Computed values

Compound  Case  Method  Remark  Energy of the transition state less that on the clean surface, both relative to the gas [eV]
reaction HCOOH* → CHOH* + O* on Ru(101̄5) precovered with 1.2 DMBD per nm²  1.69 nm² cell, dmbd: 2,3-dimethylbutadiene  rev-vdW-DF2  this method missed its lab check on clean surfaces' barriers; the clean surface was searched harder than the layer; the clean surface's cell may differ in width  -0.02
reaction RhCp(CO)2* → Rh(CO)2* + (Cp)* on Rh(111) precovered with 7.6 CO per nm²  lateral cell area: 1.57 nm²  r²SCAN+rVV10//rev-vdW-DF2  the same calculation in rev-vdW-DF2 missed its lab check on clean surfaces' barriers; DFT didn't follow the whole path; the slab's lower magnetic state isn't used; the clean surface's value is doubtful; it binds differently on the clean surface  1.18